Compound & Symmetry & Case & Method & Remark & Result \\
\hline
iron(III) bromide (FeBr$_{3}$) & R-3, #148 & - & rVV10 & not the ground state & magnetization M 1.24 μ_B/atom \\
InGaMgO4 & R3m & +1.6% biaxial strain in the (0001) plane & r²SCAN & - & strain along the (0001) plane normal -1.425 % \\